Calculated properties

* the reaction cyclo[CCHCHCHCHCH]* → cyclo[CCCHCHCHCH]* + H* on Rh(100): r2SCAN+rVV10//rev-vdW-DF2 (remark: not checked against measurements) reaction energy with each species adsorbed separately -0.08 eV
* amorphous indium gallium oxide with an atomic In:Ga ratio of 1:5, O atom (bonded to 3 Ga; 3.85 Å from the defect) at interstitial H (charge -1; as a hydroxyl; nearest metals Ga at 2.3 Å, Ga at 2.5 Å, Ga at 2.6 Å, Ga at 2.7 Å and Ga at 2.7 Å): r2SCAN meta-GGA (remark: not checked against measurements; a learned potential made the glass; metals trap two of the electrons, and in HSE06 such forms are almost never as stable as charge +1; includes a lasting rearrangement of the glass; without the cell's charged background, about 0.2 eV higher per unit of positive charge; with the core hole its sign may differ) initial-state contribution to the O 1s binding energy shift from the average over O atoms in the defect-free film -0.48 eV, initial-state O 1s core-level binding energy shift relative to the same atom in the defect-free structure -0.53 eV
* amorphous indium zinc oxide with an atomic In:Zn ratio of 5:1, 12 O atoms (those within 4 Å of the defect) at interstitial H (charge -1; as H on metal; nearest metals In at 1.8 Å, In at 2.3 Å, In at 2.4 Å, In at 3.6 Å and In at 3.7 Å): r2SCAN meta-GGA (remark: not checked against measurements; a learned potential made the glass; usually not the lowest form at this charge; includes a lasting rearrangement of the glass; without the cell's charged background, about 0.2 eV higher per unit of positive charge) average initial-state O 1s core-level binding energy shift relative to the same atoms in the defect-free structure 0.19 eV
* R3m InGaZnO$_4$ with 25% of the Zn atoms replaced by Pb (3.1×10²¹ cm⁻³), crystal with Ga and Zn in separate layers, periodic array of neutral dopants, at the undoped r2SCAN lattice, site symmetry m, no spin-orbit coupling: LAK on r2SCAN geometries (remark: not checked against measurements; the host is distorted throughout the cell; the conduction band edge is ill-defined) ΔE of the lowest split CBM level (doped minus undoped) -1.458 eV, spectral weight of the lowest CBM-derived level 50 %, ΔE$_C$ on doping, 2nd-lowest sublevel of the split edge 0.994 eV, spectral weight of the second-lowest CBM-derived level 47 %
* RuCp2 adsorbed on bare Ir(111), coverage 0.98 per nm², intact: r2SCAN+rVV10 (remark: this method missed its lab check; partly dissociated, with a bond stretched by over 18%; at best metastable, as a reacted form is lower in r2SCAN+rVV10) adsorption energy, defined as E(adsorbate/surface) − E(surface) − E(free adsorbate) -2.43 eV
* single Sn atom adsorbed on Fe(100): transition-state theory on r2SCAN+rVV10 with RPBE's prefactor (remark: this method missed its lab check on barriers; the prefactor is assumed, and may be tenfold off) site-exchange rate per path with a top-layer atom, 25 °C 1.2e-06 s⁻¹, site-exchange rate per path with a top-layer atom, 100 °C 0.0057 s⁻¹, site-exchange rate per path with a top-layer atom, 250 °C 89 s⁻¹, site-exchange rate per path with a top-layer atom, 400 °C 19000 s⁻¹
* BAs (F-43m), Au on B's site at the B core of the 30° Shockley partial, Burgers vector 1/6⟨112⟩, line along ⟨110⟩, glide plane (111), core structure: glide set, with its core atoms paired along the line, one defect per 13.5 Å of line: HSE06 on r2SCAN geometries (remark: not checked against measurements) most stable charge state at the dislocation core with the Fermi level at mid-gap 0.00 e, equilibrium charge state q in the bulk for E$_F$ = E$_{VBM}$ + E$_g$/2 -1 e, (+1/0) transition level above the bulk valence band maximum for the defect at the dislocation core 0.21 eV, charge transition level ε(+1/0) in the bulk, relative to the VBM 0.21 eV, charge transition level ε(0/-1) in the bulk, relative to the VBM 0.70 eV, charge transition level ε(-1/-2) in the bulk, relative to the VBM 1.36 eV
* rhombohedral LaAlO3 (R-3c), N on O's site, net spin 1 μB at charge +2 and 2 μB at charge +1, in a metastable form at charge +1: HISS + one-dimensional multiphonon theory with HSE06 coupling (remark: one charge is never the lowest (negative U); from an extrapolated curve; near or past the s-wave limit, so it only shows fast capture; such values missed their lab check badly, and real capture can be far faster) σ$_n$(T = 300 K) for direct multiphonon capture of an electron at a defect of charge +2 3.3e-14 cm²
* Ge dangling bond, two Ge and one Si backbonds, near the SiO$_2$/Si$_{0.25}$Ge$_{0.75}$(001) interface with relaxed Si$_{0.25}$Ge$_{0.75}$, 0.5 Å into the Si0.25Ge0.75 from interface 2, total charge 0, reaction: Ge• + HF → Ge-F + H: RPBE + transition-state theory with a kT/h prefactor (remark: one path at one site in one model; the released atom ends up bonded, not free; not checked against measurements) log10 of the zero-point-energy-corrected forward reaction frequency in Hz (s⁻¹) at 125 °C -0.4, log10 of the zero-point-energy-corrected forward reaction frequency in Hz (s⁻¹) at 400 °C 5.3, common logarithm of the zero-point-corrected back-reaction rate in s⁻¹ at 125 °C -2.5, common logarithm of the zero-point-corrected back-reaction rate in s⁻¹ at 400 °C 4.1
* amorphous SiO2 with 4.1 OH per nm², reaction O-H* + O-Cu(dmap)* → (O)2Cu* + Hdmap (later ligand exchange; following O-H* + Cu(dmap)2 → O-Cu(dmap)* + Hdmap; the grafted Cu is bonded to one O of the surface; dmap = 1-dimethylamino-2-propoxo), 1.45 nm² cell: HSE06-D3(BJ)//r2SCAN+rVV10 (remark: not checked against measurements; one patch of a glass that a learned potential made) ΔE$_{rxn}$ (separated products, best site found) 2.38 eV
* SiF$_3$I/HfSi(210) (Si termination, lattice parameters b < c < a): rev-vdW-DF2 adsorption zero-point energy difference, adsorbed minus free state 0.01 eV, net adsorbate charge (Bader partitioning of the electron density) -0.08 e, ΔΦ$_{ads}$ at an area of 1.07 nm² per adsorbate -0.18 eV, highest-frequency harmonic mode of the adsorbate 945 cm⁻¹
* α-Al$_2$O$_3$, hydrogen-for-oxygen substitution, charge -2, 1 unpaired electron, H relaxed off the site, like an interstitial beside a vacancy, no free-carrier scattering, 1e20 defects/cm³: HSE06 (partly with r2SCAN force constants) + T-matrix and Boltzmann transport (remark: the same calculation in r2SCAN missed its lab check on dopants that give free carriers; the defect's scattering is probably a little low; leaves out scattering by the defect's spin or reorientation) average inverse relaxation time for phonon-defect scattering at 2 THz 5.0 ns⁻¹, average inverse relaxation time for phonon-defect scattering at 3 THz 38 ns⁻¹, average inverse relaxation time for phonon-defect scattering at 4 THz 250 ns⁻¹, average inverse relaxation time for phonon-defect scattering at 6 THz 210 ns⁻¹, average inverse relaxation time for phonon-defect scattering at 8 THz 190 ns⁻¹, average inverse relaxation time for phonon-defect scattering at 12 THz 220 ns⁻¹